Computed values

According to PBE+D3(BJ), TeSe5 in C2 (-2.4% biaxial strain in the (001) plane) has a maximum first-shell bond length around tellurium of 2.653 Å and an out-of-plane strain normal to (001) of 1.549 %.